Q: What does rVV10 give for a two-dimensional crystal of NbWSSe<sub>3</sub> (space group Pmn2<sub>1</sub>) (thickness 1 layer)?
A: The energy of formation is -0.63 eV/atom.

Task: estimate the GGA-PBEsol result for Ta2Nb2N5 (space group Cm).
Answer: energy of formation -1.29 eV/atom